compound & symmetry & case & method & remark & result \\
\hline
a free-standing (110) film of 6 cation layers cut from rutile (P42/mnm) TiO2 & - & 2×1 cell, bare, doped with 2 Sm for Ti and 1 O vacancy per 38 Å² cell, dopants in the second cation layer & r²SCAN on r²SCAN+rVV10 geometries & the same calculation in r2SCAN+rVV10 missed its lab check & E_seg relative to the middle of the film (negative means favorable) -0.206 eV per Sm \\
W diffusion along the coincidence interface of Ru(0001) with Ti-terminated TiN(111) & - & matched at 16:13 surface cells, rotated by 13.9°, TiN strained by 0.3% and 0.3% & GGA-PBEsol & the same calculation in r2SCAN missed its lab check; an idealized interface & migration energy of the W–vacancy pair on Ru sites along [2-1-10] 2.79 eV; migration energy of the W–vacancy pair on Ru sites along [01-10] 2.79 eV \\
NZr & Fm-3m, No. 225 & P at a vacancy trap on the Zr sublattice & RPBE on rescaled r²SCAN geometries & not checked against measurements & log10 of the vacancy concentration per host atom required to trap 50% of the P at 100 °C -33.3; log10 of the vacancy concentration per host atom required to trap 50% of the P at 400 °C -18.8; log10 of the vacancy concentration per host atom required to trap 50% of the P at 800 °C -12.0 \\
gaseous PdCp2 & - & name: bis(cyclopentadienyl)palladium & B2GP-PLYP-D3(BJ)//ωB97X-D3(BJ) & not checked against measurements; a ground state's spin is unsure & vertical ionization energy 5.84 eV; vertical EA 0.59 eV; adiabatic electron affinity (anion optimises to a rearranged structure) 1.37 eV \\
In-Zn-O in the amorphous phase (In:Zn at. ratio 2:1) & - & O atom (neighbours Zn at 1.97 Å (which has 4 O), In at 2.02 Å (5 O), Zn at 2.04 Å (5 O); 3.74 Å from the defect) at an O vacancy (charge 0; the missing O was bonded to 1 In and 3 Zn; nearest metals Zn at 1.9 Å, In at 2.2 Å, Zn at 2.3 Å, Zn at 2.3 Å and In at 3.3 Å) & LAK ΔSCF on r²SCAN geometries & not checked against measurements; a learned potential made the glass; includes a lasting rearrangement of the glass & O 1s chemical shift in binding energy, referenced to the average of all O sites in the defect-free film -0.16 eV \\
sapphire (Al2O3) & - & osmium-for-aluminum substitution (Os_{Al}), charge +3, spin 1, about C1 symmetry, nucleus: Os with 6 O at 1.83 to 1.96 Å, part of the defect and with the most spin & HSE06 & transition-metal guests' couplings missed their lab check; much of the isotropic part may be the PAW potential's error; the PAW potential made test molecules' isotropic parts too large; the orbital term is left out, and may be large; the isotropic part lacks core polarization; in a test radical the isotropic part was over 25% off the all-electron value & isotropic part of the ¹⁸⁹Os hyperfine tensor -329 MHz \\
Ge(100)-(2×1), with one OH and one H on each dimer, and every OH on the same side of the row, after replacing 0.8 OH per nm² by F & - & reaction OH(surface) + 1/2 F2(g) → F(surface) + 1/2 O2(g) + 1/2 H2(g), 1.28 nm² cell & r²SCAN+rVV10 & this method missed its lab check on metals & mean reaction energy between zero coverage and this coverage -0.62 eV \\
single Zn adatom at a close-packed step on the Rh(100) surface & - & - & transition-state theory on PBEsol & the same calculation in r2SCAN+rVV10 missed its lab check on barriers; the prefactor is assumed, and may be tenfold off & k_ex,down per path (T = 25 °C) 4.7e-13 s⁻¹; k_ex,down per path (T = 100 °C) 4.9e-08 s⁻¹; k_ex,down per path (T = 250 °C) 0.025 s⁻¹; k_ex,down per path (T = 400 °C) 37 s⁻¹ \\